DFT (r2SCAN) run on Ti5IrZn2 [#139] finished: stiffness coefficient c11 = 249 GPa, stiffness coefficient c12 = 85.7 GPa, stiffness coefficient c13 = 116 GPa, stiffness coefficient c33 = 172 GPa, stiffness coefficient c44 = 79.6 GPa, stiffness coefficient c66 = 42.7 GPa